Crystal, Space group, Case, lab value, Theory, Remark, Calculated bandgap [eV]
Mg5CdS6, -, "(010)-oriented slab, film thickness ~11 Å, {110}-oriented with respect to the parent cubic axes", -, HSE06 hybrid DFT, -, 2.44
TiSnS3Se, Cm, -, -, HISS, doubtful, 0.75
TiTaWAl, P4mm, "(110) surface plane, 6.9 Å thick", -, optB88-vdW, -, 0.00
Bi2Te3-type indium sesquitelluride, -, "freestanding sheet, 3-layer slab", bulk In2Te3 (F-43m): band gap = 1.0 eV (298 K), optB88-vdW, -, 0.00
MgY2Cu2, P4/mbm, "(100) surface plane, 3.8 Å thick", -, SCAN+rVV10, -, 0.00
Ta3Mo3C4, P4mm, "(110) surface plane, 4.4 Å thick", -, SG4, -, 0.00
Al3PAs2, I-4m2, -, -, HSE12, -, 2.36
K2SBrCl5, I4mm, -, -, r2SCAN meta-GGA, -, 1.99